An O atom (bonded to 1 Ga and 3 Zn; to 1 Ga and 2 Zn without the defect; 3.44 Å from the defect) at interstitial H (charge +1; as a hydroxyl; nearest metals Zn at 2.4 Å, Zn at 2.4 Å, Zn at 2.5 Å, Zn at 2.7 Å and In at 2.7 Å) in amorphous In-Ga-Zn oxide (In:Ga:Zn = 1:1:4) was studied in r²SCAN (remark: not checked against measurements; a learned potential made the glass; without the cell's charged background, about 0.2 eV higher per unit of positive charge; with the core hole its sign may differ), where its initial-state chemical shift of the O 1s binding energy from its mean in the defect-free film equals 0.74 eV and its O 1s binding energy shift in the initial-state approximation, relative to the same atom without the defect equals 0.74 eV.